Calculated properties

[GGA-PBE] TaSiC2 (P3m1): DOS within ~0.2 eV of EF = 0.494 states/eV per atom, ⟨vF⟩ = 3.253 10⁵ m/s
[PBE+D3(BJ)] trigonal WNbSe4 (P-3m1): atomic volume = 21 Å^3/atom
[GGA-PBE] monoclinic Fe3Mn (C2/m), +4.5% uniaxial strain along [001], other dimensions held: ⟨dNN⟩ = 2.452 Å, shortest Fe–neighbor distance in the first coordination shell = 2.452 Å, first-shell Fe bond distance (max.) = 2.581 Å
[GGA-PBEsol] rock-salt titanium nitride, +1.5% biaxial strain in the (001) plane, other dimensions held: DOS within ~0.2 eV of EF = 0.421 states/eV per atom, ⟨vF⟩ = 7.069 10⁵ m/s, elastic strain energy = 9.178 meV/atom, average in-plane stress (tensile positive) = 10.48 GPa